Calculations on interstitial H near the a-SiO2/a-InGaZnO4 interface (model 2) (on the a-InGaZnO4 side, 5.0 Å from interface 1, bonds: 1 O at charge +1, 2 In at charge -1) with r2SCAN (remark: one site in one model; shallow levels aren't counted) yield a charge state stable throughout the band gap of amorphous InGaZnO4 of 1 e.

Calculations on V_O–2F complex near the interface of a-Al2O3 on a-InGaZnO4 (depth in a-Al2O3 = 2.0 Å, relative to interface 1) with HISS (remark: one site in one model; shallow levels aren't counted) yield a charge state stable throughout the band gap of amorphous InGaZnO4 of 0.00 e.

With TASK, we obtain for Al_Ga near the a-HfO2/a-InGaZnO4 interface (depth in a-InGaZnO4 = 1.0 Å, relative to interface 1) (remark: one site in one model; shallow levels aren't counted) a charge state stable throughout the band gap of amorphous InGaZnO4 of 0.00 e.